Simulation summary

- Tl2In2ZrTe4 in P-1: HSE06 (remark: doubtful: it includes the strain energy of another functional's geometry) ΔE_mix vs. C2/m Tl4ZrTe4 and C2/m In4ZrTe4 -6.711 meV/atom